DFT-r2SCAN gives B at the coincidence interface of Ru(0001) with Ta-terminated WC-type TaN(0001) (most stable site, one solute atom per 1.01 nm², matched at 16:13 surface cells, rotated by 13.9°, TaN strained by 2.2% and 2.2%) (remark: an idealized interface, with no sites tried inside the TaN) a shortest B-Ru distance from the solute of 2.03 angstrom, a shortest B-Ta distance from the solute of 2.26 angstrom, an atoms-in-molecules (AIM) charge of the B solute atom of -0.71 e and a Voronoi polyhedral volume of the B solute atom of 10.4 Å³.